Computed values

When PbTm2Se4 (Pnma) is calculated with r²SCAN+rVV10, the conduction-band effective mass along b is 1.1 m_e, the c-axis electron effective mass is 1.6 m_e and the me*[100] is 1.8 m_e. We ran r²SCAN+U on VMnCa2O6 (P2_1/m) (remark: Some of its fitted couplings may be false, so none of these values can be relied on) and found that its mean combined spin moment of each Mn atom and the polarization it induces is 4 Bohr magnetons.